Calculations on sulfur impurity at the (11-23)[1-100] symmetric tilt boundary in hexagonal close-packed ruthenium (preferred segregation site, areal solute density 1/0.83 nm⁻²) with DFT-r2SCAN yield a nearest Ru neighbor distance of the S solute of 2.38 Å, a Bader partial charge of the S impurity atom of -0.58 e and an atomic volume of the S solute (Voronoi) of 14.1 Å3.
With DFT-r2SCAN, we obtain for S substituting for Ru at the Σ5 (310)[001] symmetric tilt grain boundary in CsCl-type RuAl (most stable site, one solute atom per 0.84 nm²) a nearest Ru neighbor distance of the S solute of 2.28 Å, a nearest Al neighbor distance of the S solute of 2.30 Å, a Bader partial charge of the S impurity atom of -1.03 e and an atomic volume of the S solute (Voronoi) of 14.2 Å3.